First-principles data

At the r2SCAN shifted to the HSE06 gap level, orthorhombic AgSCN shows a RI (long-wavelength limit) of 1.98, an optical permittivity ε_opt of 3.92, an index of refraction n for 589 nm light of 2.05, a birefringence Δn at long wavelengths of 0.344, a Δn(589 nm) of 0.380 and an Abbe number of 20.
According to r2SCAN+rVV10 shifted to the HSE06 gap, NaRbAt2 (R-3m, no. 166) has a RI (long-wavelength limit) of 1.88, an optical permittivity ε_opt of 3.54, an index of refraction n for 589 nm light of 1.95, a birefringence Δn at long wavelengths of 0.008, a Δn(589 nm) of 0.009 and an Abbe number of 18.
At the r2SCAN+U shifted to the HSE06 gap level, OsCrLi4O6 (C2, no. 5) shows a RI (long-wavelength limit) of 2.15, an optical permittivity ε_opt of 4.61, an index of refraction n for 589 nm light of 2.24, a birefringence Δn at long wavelengths of 0.146, a Δn(589 nm) of 0.175 and an Abbe number of 12.
According to r2SCAN+U shifted to the HSE06 gap, MnRaO2 (P3_121, no. 152) has a RI (long-wavelength limit) of 2.02, an optical permittivity ε_opt of 4.08, an index of refraction n for 589 nm light of 2.10, a birefringence Δn at long wavelengths of 0.028, a Δn(589 nm) of 0.037 and an E_onset (direct absorption, α = 1/μm) of 2.79 eV.
At the r2SCAN shifted to the HSE06 gap level, Nb2Ca4O9 (P2_1/c, no. 14) shows a RI (long-wavelength limit) of 2.04, an optical permittivity ε_opt of 4.16, an index of refraction n for 589 nm light of 2.09, a birefringence Δn at long wavelengths of 0.034, a Δn(589 nm) of 0.038 and an Abbe number of 29.
According to r2SCAN shifted to the HSE06 gap, Na2AgNbSe4 (I-42m) has a RI (long-wavelength limit) of 2.71, an optical permittivity ε_opt of 7.33, an index of refraction n for 589 nm light of 3.44, a birefringence Δn at long wavelengths of 0.136, a Δn(589 nm) of 0.231 and an E_onset (direct absorption, α = 1/μm) of 1.91 eV.
At the r2SCAN+U shifted to the HSE06 gap level, Li3NiCoMnO6 (C2) shows a RI (long-wavelength limit) of 2.21, an optical permittivity ε_opt of 4.91, an index of refraction n for 589 nm light of 2.32, a birefringence Δn at long wavelengths of 0.187, a Δn(589 nm) of 0.222 and an Abbe number of 15.
At the r2SCAN+rVV10 shifted to the HSE06 gap level, Au2SrSiSe4 (I222, no. 23) shows a RI (long-wavelength limit) of 2.67, an optical permittivity ε_opt of 7.13, an index of refraction n for 589 nm light of 2.92, a birefringence Δn at long wavelengths of 0.246, a Δn(589 nm) of 0.301 and an E_onset (direct absorption, α = 1/μm) of 2.57 eV.
At the r2SCAN+rVV10 shifted to the HSE06 gap level, CdGdRbSe3 (Cmcm, no. 63) shows a RI (long-wavelength limit) of 2.34, an optical permittivity ε_opt of 5.46, an index of refraction n for 589 nm light of 2.49, a birefringence Δn at long wavelengths of 0.120, a Δn(589 nm) of 0.155 and an Abbe number of 10.
At the r2SCAN shifted to the HSE06 gap level, RhLi4GeO6 (C2, no. 5) shows a RI (long-wavelength limit) of 2.31, an optical permittivity ε_opt of 5.33, an index of refraction n for 589 nm light of 2.01, a birefringence Δn at long wavelengths of 0.503, a Δn(589 nm) of 0.894 and an E_onset (direct absorption, α = 1/μm) of 1.73 eV.
At the r2SCAN+rVV10 shifted to the HSE06 gap level, KCu2TaSe4 (Ama2) shows a RI (long-wavelength limit) of 2.48, an optical permittivity ε_opt of 6.14, an index of refraction n for 589 nm light of 2.71, a birefringence Δn at long wavelengths of 0.079, a Δn(589 nm) of 0.089 and an E_onset (direct absorption, α = 1/μm) of 2.76 eV.
According to r2SCAN+rVV10 shifted to the HSE06 gap, AmCsI3 (Cmcm, no. 63) has a RI (long-wavelength limit) of 1.97, an optical permittivity ε_opt of 3.90, an index of refraction n for 589 nm light of 2.20, a birefringence Δn at long wavelengths of 0.085, a Δn(589 nm) of 0.402 and an E_onset (direct absorption, α = 1/μm) of 2.14 eV.